crystal  space group  case  method  remark  result
aqueous [Co(C7H5O2)(H2O)5]⁺  -  octahedral, quartet, ligand bound by 1 carboxyl O; ligand, in any protonation state: benzoate  B3LYP-D4/C-PCM with no outer waters  -  bond length from Co to the ligand's carboxyl O 2.058 Å; shortest bond length from Co to water 2.118 Å; longest bond length from Co to water 2.159 Å
amorphous oxide of In and Ga in the atomic ratio 3:1  -  metal with a share of the trapped electrons at interstitial H (charge -1; with two electrons trapped on metals)  r2SCAN  such values missed their lab check; a learned potential made the glass; some sites may ionize in a larger cell; some sites aren't minima in HSE06; some sites include a lasting rearrangement of the glass; most sites are probably less stable than at charge +1  size of the quadrupole coupling C_Q of ⁷¹Ga (mean over 8 sites where that is Ga) 16.4 MHz; size of the quadrupole coupling C_Q of ⁷¹Ga (lowest of 8 sites where that is Ga) 13.2 MHz; size of the quadrupole coupling C_Q of ⁷¹Ga (highest of 8 sites where that is Ga) 20.5 MHz; scatter (1σ) of the size of the quadrupole coupling C_Q of ⁷¹Ga (over 8 sites where that is Ga) 2.7 MHz
bare (010)-oriented β-Ga₂O₃ surface  -  F atom (in F4Mo; bonded to Mo; F-Mo 1.83 Å) of reacted MoF6 (split into F4Mo (on Ga and O) and 2 × F (on Ga)), at a coverage of 0.73/nm²  PBEsol ΔSCF on r2SCAN+rVV10 geometries  its lab check passed, but had no case like this; the surface is metastable, as it has a lower form; other products may be lower; less sure, as electrons probably drifted into a level that the hole pulls down  core-level F 1s binding energy (from the vacuum level of the adsorbate-free surface, calibrated to one measured line) 690.89 eV
short-circuited TiN(111)/Hf₀.₅Zr₀.₅O₂(001)/TiN(111) capacitor with a polar Pca2_1 film and Ti-terminated electrodes  -  8 cation planes thick, ordered alloy, rock-salt TiN strained to fit the film, abrupt single-domain model, polarization counted from cubic fluorite, with Al in place of the metal of the electrode's first plane at its top interface, polarized toward the top interface, at the interface that the polarization points toward  r2SCAN+rVV10  not checked against measurements; the film became distorted at an interface; the film reconstructed here  areal density of contacts from the film's Zr to the electrode's Al 8.8 per nm²; shortest length of contacts from the film's Zr to the electrode's Al 2.83 Å; mean length of contacts from the film's Zr to the electrode's Al 3.13 Å
IrO2  P42/mnm  Co migration by the vacancy mechanism, on Ir's site, paired with a vacancy of Ir, rich limits set by the pure elements or spontaneous vacancies, ignoring other compounds  PBEsol on r2SCAN geometries  the same calculation in r2SCAN missed its lab check; a lower path may be missing; diffusion in real samples may be far faster  activation energy of diffusion with equilibrium vacancies (Ir-rich) 7.17 eV; activation energy of diffusion with equilibrium vacancies (O-rich) 4.51 eV
HfZrO₄  Pc, monoclinic  defect pair of a gallium dopant on a hafnium site and an oxygen-site vacancy (Ga_{Hf}–V_{O}), 2Hf+1Zr-coordinated O site (mean 2.11 Å), net spin polarization 1 μB in the -2 charge state and 0 μB in the -3 charge state  HISS  it has rearranged away from the named sites; such values missed their lab check  vertical photoionization energy (electron release from charge -3) 1.50 eV
MgO  Fm-3m  Bi on Mg's site, charge +3, no free-carrier scattering  r2SCAN + T-matrix and Boltzmann transport  this method missed its lab check on dopants that give free carriers; the defect's scattering is probably a little low  threshold defect concentration (lowering the lattice thermal conductivity at 300 K by 10%) 1.2e+19 cm⁻³; threshold defect concentration (lowering the lattice thermal conductivity at 300 K by 50%) 1.6e+20 cm⁻³
cubic GaP  -  defect pair of a silicon dopant on a gallium site and a silicon dopant on a gallium site (Si_{Ga}–Si_{Ga}), most stable geometry for each charge state  r2SCAN  the pair may not be bound; not checked against measurements  transition level above valence band (+2/+1) 1.36 eV; pressure coefficient of the transition level's height above the valence band (+2/+1) -7 meV/GPa; pressure coefficient of the transition level's depth below the conduction band (+2/+1) -12 meV/GPa
β-Si₃N₄(0001) covered with NH₂ (6.0 nm⁻²) and NH (6.0 nm⁻²)  -  band of the bend of NH bonded to Hf and N (mixed with the twist of NH2 bonded to Hf and N; one mode per cell) at the reacting site after the step N-HfCl3* + N2H4 → N-HfCl2(NHNH2)* + HCl (earlier: HfCl4 binds at N-H and loses Cl as HCl), computational cell 1.5 nm² in area  r2SCAN+rVV10  such values missed their lab check in r2SCAN+rVV10; the product may have lower forms  harmonic wavenumber 1374 cm-1; harmonic wavenumber with D in place of H 1043 cm-1
alpha-Al₂O₃  -  defect pair of a hafnium dopant on an aluminum site and a silicon dopant on an aluminum site (Hf_{Al}–Si_{Al}), charge -1, spin 1/2, about C3 symmetry, nucleus: Hf with 6 O at 1.99 to 2.22 Å, part of the defect, 2.66 Å from the atom with the most spin  HSE06  this charge is never the stable one  net spin on the atom (in its Voronoi cell) 0.044 electrons; net s spin on the atom (in its PAW sphere) 0.001 electrons; net p spin on the atom (in its PAW sphere) 0.001 electrons; net d spin on the atom (in its PAW sphere) 0.038 electrons
bilayer of MoSiGeN4 (N-Si-N-Mo-N-Ge-N from the bottom) on MoSi2N4 midway between AbBcBbA BaAcAaB and AbBcBbA CbBaBbC stacking  -  stacking listed bottom to top, anions in uppercase, layers strained to a common in-plane lattice constant  HSE06-D3(BJ) on r2SCAN+rVV10 geometries  not checked against measurements  electrostatic potential step (vacuum above minus below) -587.9 mV
amorphous Si₂N₂O with NH₂ (1.7 nm⁻²), OH (3.4 nm⁻²) and NH (3.4 nm⁻²), after adsorption of HF at 3.4 nm⁻²  -  removal of one surface atom as H2O(g), periodic surface cell, 1.18 nm² in area  r2SCAN+rVV10  not checked against measurements; a rebuilt layer, which a real surface needn't reach; an upper bound; one patch of a glass that a learned potential made; the starting surface has a lower form  removal energy (at the easiest site found, with any ligands taken from the surface) 1.30 eV
AuAl₂  Fm-3m, cubic  unsupported (111) film with a thickness of 1.04 nm, made, 9 atomic planes, both surfaces ending in Al 0.87 Å above the adjacent Au plane as cut  r2SCAN  -  density of states at the Fermi level 0.503 states/(eV atom)
CrSi2  P6222  cleavage on the (0001) plane, C40 structure, cut between atomic planes 2.10 Å apart, with Cr and Si outermost on both sides  r2SCAN  -  density of broken bonds 36.4 per nm²; longitudinal elastic stiffness along the plane's normal 454 GPa
glassy SiO_x at x = 1.5 (Si₄₄O₆₆ structural model)  -  one triplet O2 molecule, at one cell's bottleneck, in a ring of 7 Si and 5 O atoms, centred 2.14 Å from the nearest atom of the undisturbed glass, closest contact O to O 2.55 Å  PBE0-D3(BJ) on r2SCAN+rVV10 geometries  not checked against measurements; the glass is a bond-switching model; the search can miss sites where the gas takes an electron or reacts  barrier to permeation (highest point of the easiest path through the glass, relative to the free gas) 0.74 eV; barrier to diffusion (highest point of the easiest path through the glass, relative to the lowest site) 0.88 eV
h-BN  -  defect pair of a boron-on-nitrogen antisite and an oxygen dopant on a nitrogen site (B_{N}–O_{N}), experimental lattice constants, q = +1  r2SCAN  such values missed their lab check, which had only other elements  initial-state B 1s binding-energy shift from the perfect crystal (one atom 0.8 Å from the defect's centre) 1.08 eV; initial-state B 1s binding-energy shift from the perfect crystal (one atom 1.3 Å from the defect's centre) -2.04 eV; initial-state B 1s binding-energy shift from the perfect crystal (one atom 1.9 Å from the defect's centre) 2.59 eV; initial-state B 1s binding-energy shift from the perfect crystal (one atom 2.1 Å from the defect's centre) -0.44 eV; initial-state B 1s binding-energy shift from the perfect crystal (one atom 2.7 Å from the defect's centre) 2.25 eV; initial-state B 1s binding-energy shift from the perfect crystal (one atom 2.8 Å from the defect's centre) -0.65 eV
vacuum-separated Hf₀.₅Zr₀.₅O₂ (-111) slab containing 6 cation layers and constructed from the monoclinic structure (space group P21/c)  -  Hf and Zr in alternate planes, bare, doped with 1 La for Hf and 1 F for O per 44 Å² cell, dopants in the outermost cation layer  r2SCAN on r2SCAN+rVV10 geometries  the same calculation in r2SCAN+rVV10 missed its lab check  segregation energy from the film's middle (negative if favorable) -2.500 eV per La
Ga3AlP4  P-43m  vanadium (V, which isn't a vacancy) on Al's site, an ordered alloy, with the pure elements as reservoirs  HSE06  a hybrid suits this metal reservoir poorly; not checked against measurements  formation energy with Fermi level in mid gap 0.61 eV; most stable charge with Fermi level in mid gap 0.00 e; formation energy with Fermi level at valence band top (charge 0) 0.61 eV; formation energy with Fermi level at valence band top (charge -1) 2.33 eV
FE PbZr₀.₅Ti₀.₅O₃ (tetragonal, P4mm, (001) orientation) between the Ni-terminated faces of two NiAl(001) electrodes shorted together  -  16 cation planes thick, ending in (Zr,Ti)O2 below and PbO above, ordered alloy, CsCl-type NiAl strained to fit the film, abrupt single-domain model, polarized away from the top interface  LDA on r2SCAN+rVV10 geometries  not checked against measurements; carriers spilled into the film in r2SCAN+rVV10, so barriers and fields reflect a pinned band edge, not the interface  out-of-plane electric field in the film (negative if it opposes the polarization) -5.1 MV/cm
7-cation-layer free-standing (0001) slab of hexagonal wurtzite ZnO (P63mc)  -  2×2 cell, with 2 × (OH⁻ added on the positive face and H⁺ added on the negative face), doped with 1 In for Zn and 1 N for O per 36 Å² cell, dopants in the outermost cation layer at the polarization's positive face  r2SCAN+rVV10  not checked against measurements; sensitive to the arrangement of H  change on doping in the vacuum-level step (polarization's positive face minus polarization's negative face) 1.36 eV
gas-phase ion-pair formation e⁻ + PCl2(OtBu) → PCl2⁻ + OtBu⁺ (rearranged) + e⁻  -  -  CCSD(T)//ωB97X-D3(BJ)  not checked against measurements  thermochemical threshold energy at 0 K 8.05 eV
monoclinic HfO2  P21/c  Si on Hf's site next to interstitial H, net spin 0 μB at charge +1 and 1 μB at charge 0  DD-r2SCAN  one charge is never the lowest (negative U)  mass-weighted displacement ΔQ between the charge states (+1/0) 5.43 amu^½ Å; largest displacement of an atom between the charge states (+1/0) 0.61 Å
4H-SiC  P63mc  interstitial Pt, 4H polytype, charge +1, spin 1/2, about C1 symmetry, nucleus: C with 4 Si at 1.80 to 1.90 Å, 2.84 Å from the atom with the most spin  r2SCAN on HSE06 geometries  -  net spin on the atom (in its Voronoi cell) 0.047 electrons
polar orthorhombic (Pca21) ZrO₂ with In on 6.25% of the cation sites and compensating vacancies on 1.56% of the O sites  -  (001) film, -2% biaxial strain, one Zr₃₀In₂O₆₃ SQS, lowest-barrier unconstrained switching path found, 32 f.u.  LDA  not checked against measurements  switching barrier 19.8 meV per formula unit